When HfSnSi2O7 (#5) is calculated with DFT-r2SCAN (remark: signs depend on the cell's orientation), the piezoelectric matrix element d14 (strain-charge form) is -42.9 pC/N, the piezoelectric matrix element d16 (strain-charge form) is 42.4 pC/N, the piezoelectric matrix element d21 (strain-charge form) is 0.0 pC/N, the piezoelectric matrix element d22 (strain-charge form) is -0.9 pC/N, the piezoelectric matrix element d23 (strain-charge form) is 0.2 pC/N and the piezoelectric matrix element d25 (strain-charge form) is -2.6 pC/N.

We ran r2SCAN and r2SCAN+rVV10 on Ba2Te3O8 (C2/c) and found that its static εr is 6.7.

We ran r2SCAN + SOC on hole transport in Zn3BeTe4 (#121) and found that its maximum S²σ/τ at 300 K is 5.7 ×10¹⁰ W/(m K² s), its maximum S²σ/τ at 600 K is 17 ×10¹⁰ W/(m K² s) and its maximum S²σ/τ at 900 K is 32 ×10¹⁰ W/(m K² s).

We ran DFT-r2SCAN on scheelite-type CaMoO4 and found that its conduction band edge slope dE_c/dT at 300 K with fixed lattice parameters is -0.44 meV/K, its CBM ZPR (fixed lattice) is -331 meV and its conduction band edge shift at 300 K (fixed lattice) is -398 meV.

We ran r2SCAN+rVV10 on Ga2S3 (#36) and found that its maximum phonon frequency is 430 cm^-1, its highest long-wavelength LO phonon frequency ωLO is 430 cm^-1, its mean phonon frequency is 223 cm^-1, its ΘD from the first moment of the phonon DOS is 427 K, its largest gap in the phonon spectrum is 25 cm^-1 and its zero-point vibrational energy is 41.4 meV/atom. As measured, Ga2S3 (γ, F-43m) has a zone-centre LO phonon of 10.8 THz (298 K, infrared reflectivity).

We ran r2SCAN+rVV10 and r2SCAN on Na2CdSnS4 (I-4) and found that its electron polaron coupling constant α is 1.21, its electron polaron stabilization energy is 40 meV, its polaron-renormalized electron effective mass is 0.40 m₀, its Fröhlich coupling constant α for holes is 1.94, its h⁺ polaron binding energy is 66 meV and its polaronic hole mass is 1.2 m₀.

When BaSr5Te6 (C2/m) is calculated with r2SCAN+rVV10, the Ba rms displacement from equilibrium along a, ⟨u_a²⟩^(1/2), at 298 K is 0.108 angstrom, the √⟨u_b²⟩ of Ba at 298 K is 0.109 angstrom, the Ba c-axis RMS displacement at 298 K is 0.108 angstrom, the Sr rms displacement from equilibrium along a, ⟨u_a²⟩^(1/2), at 298 K is 0.112 angstrom, the √⟨u_b²⟩ of Sr at 298 K is 0.112 angstrom and the Sr c-axis RMS displacement at 298 K is 0.112 angstrom.

We ran r2SCAN+U on CoGe(BO3)2 (#148) and found that its formation energy relative to the convex hull is 12 meV/atom and its ρ_calc is 4.73 g/cc.